| Compound | Symmetry | Theory | Relaxed volume (MLIP only) [Å³ per atom] | MLIP formation energy of the MLIP-relaxed structure [eV atom⁻¹] | Energy above the convex hull after relaxation with a machine-learned potential alone [meV atom⁻¹] |
|---|---|---|---|---|---|
| CdRh2Te | Fm-3m, no. 225 | the learned potential PET-MAD, at its own relaxed structure and not DFT's | 17.17 | -0.045 | 246 |
| CrCs2Se2 | Ibam, no. 72 | a learned potential, which relaxed it where DFT didn't | 35.39 | -1.039 | 2 |